First-principles data

At the optB88-vdW//rev-vdW-DF2 level, adsorbed AlH(CH3)Cl on Al/Ir-terminated IrAl(110) (remark: the same calculation in rev-vdW-DF2 missed its lab check; a bond is so stretched that an adsorbate may be little more than its pieces) shows a surface binding energy of the adsorbate, Eb (negative if bound) of -2.97 eV and an E_form using solid Al and CH4, HCl and H2 gases as references of -3.21 eV.